Crystal; Space group; Theory; Remark; Result
MgSr2AsP; Cmc2_1, orthorhombic; r2SCAN and r2SCAN+rVV10; signs depend on the cell's orientation; "Pockels coefficient (r33) -1.65 pm/V; Pockels coefficient (r23) 1.20 pm/V; Pockels coefficient (r42) 0.99 pm/V; Pockels coefficient (r13) 0.55 pm/V; Pockels coefficient (r51) 0.16 pm/V"
RbAs; P212121; r2SCAN and r2SCAN+rVV10; signs depend on the cell's orientation; "Pockels coefficient (r41) 1.16 pm/V; Pockels coefficient (r52) 1.03 pm/V; Pockels coefficient (r63) 0.22 pm/V"